First-principles data

compound, space group, case, functional, remark, result
short-circuited TaN(111)/ZrO₂(001)/TaN(111) capacitor with Ta-terminated electrodes and monoclinic P21/c ZrO₂, -, "8 cation planes thick, clamped to the polar phase's lattice, twofold axis a along the polar phase's long axis, rock-salt TaN strained to fit the film, abrupt single-domain model", r2SCAN+rVV10, the same calculation in HSE06 missed its lab check, n-type Schottky barrier height ΦBn (mean of the two interfaces) 0.35 eV; ΦBp (mean of top and bottom interfaces) 3.85 eV
amorphous oxide of In and Ga in the atomic ratio 2:1, -, "O atom (bonded to 1 In and 3 Ga; 2.68 Å from the defect) at an O vacancy holding two H (charge 0; as two H on metals; the missing O was bonded to 1 In and 2 Ga; nearest metals Ga at 2.0 Å, Ga at 2.1 Å, In at 2.4 Å, In at 2.9 Å and Ga at 3.6 Å)", r2SCAN, such values missed their lab check; a learned potential made the glass, oxygen-17 quadrupolar coupling C_Q 2.22 MHz; electric field gradient asymmetry parameter 0.41
hydroxylated α-Al₂O₃(0001) with 15.3 bridging OH per nm², -, "reaction O-H* + O-Ge(OH)3* → (O)2Ge(OH)2* + H2O (condensation; following O-H* + GeCl4 → O-GeCl3* + HCl and then O-GeCl3* + H2O → O-GeCl2(OH)* + HCl and then O-GeCl2(OH)* + H2O → O-GeCl(OH)2* + HCl and then O-GeCl(OH)2* + H2O → O-Ge(OH)3* + HCl; the grafted Ge is bonded to one O and two OH of the surface), 1.37 nm² cell", r2SCAN+rVV10, -, "E_HOMO (slab, vs. vacuum, before reaction) -6.06 eV; energy of the slab's lowest unoccupied state relative to the vacuum level before reaction -0.92 eV; position of the slab's highest filled level on the vacuum scale following the reaction and release of any volatile product -6.07 eV; slab LUMO energy relative to vacuum after the reaction step (any gaseous product removed) -1.06 eV"
boron nitride, "F-43m, No. 216", "zinc-on-boron substitution, net spin 2 μB at charge +1 and 1 μB at charge 0", HSE06, -, (+/0) level relative to the valence band maximum 0.15 eV; donor ionization energy (+/0) 5.64 eV
adsorbate-free ZrN(100), -, "etch step CHF3(g) → CHF2 (on 2 Zr) + F (on 1 Zr) (CHF3 breaking its C-F bond), 1.36 nm² cell", RPBE//r2SCAN+rVV10, not checked against measurements; its electronic state is in doubt, ΔE_ads before reaction (negative if bound) 0.17 eV; energy change from the separated reactants to the product -2.37 eV
"atomic N adsorbed on diamond(111), with one H on each top C atom", -, coverage 1.14 per nm², r2SCAN+rVV10, "not checked against measurements; at best metastable, as a reacted form is lower in r2SCAN+rVV10", Ead (negative values indicate attraction to the surface) -0.10 eV; ΔE_ads relative to ½ N₂(g) 4.70 eV
relaxed Si₀.₇₅Ge₀.₂₅(001) capped with SiO₂, -, O atom (bonded to 2 Si at 1.59 to 1.66 Å with an angle of 132°; 3.4 Å from the defect's centre; 1.3 Å into the amorphous SiO2 from the interface) at a Ge dangling bond (backed by three Si) (charge -1; 0.4 Å into the Si0.75Ge0.25 from the interface) in a stack, PBEsol ΔSCF on HSE06 geometries, atoms' shifts narrowly missed their lab check; one small model of the interface; the alloy is an ordered stand-in, "O 1s core-level shift relative to the same atom in the defect-free structure -0.68 eV; ΔEB^initial(O 1s) vs. the same atom without the defect -0.58 eV; screening part of the defect-induced O 1s core-level shift (same atom, with vs. without the defect) -0.10 eV"
amorphous oxide of In and Zn in the atomic ratio 2:1, -, "O atom (neighbours Zn at 1.97 Å (which has 4 O), Zn at 2.08 Å (4 O), In at 2.12 Å (5 O), In at 2.23 Å (6 O)), defect-free, quenched sample 6, 1 eV broadening, energy scale calibrated to ZnO's measured peak", r2SCAN with half a core hole, such values missed their lab check; a learned potential made the glass, O K-edge XANES onset energy at σ = 0.25 Mb 531.49 eV; centroid energy of the O K-edge absorption spectrum between 528 and 548 eV 538.57 eV; photon energy of the 1st of 3 absorption maxima at the oxygen K edge 534.2 eV; O K-edge absorption peak energy (2nd of 3 peaks) 536.4 eV; oxygen K-edge NEXAFS peak position (3rd peak out of 3) 545.9 eV